Formula & Space group & System & Method & Average DOS within approximately ±0.2 eV of the Fermi level [states/eV per atom] \\
\hline
Hf$_{2}$V$_{3}$Ni & R$\bar{3}$m & at the lattice parameters of Ta$_{2}$V$_{3}$Ni & WC & 0.946 \\